Computed values

ReMo2Se4Te2 in P3m1; TASK; density of states within about 0.2 eV of the Fermi level 0.222 states/eV per atom; spin polarisation near the Fermi level 65.43 %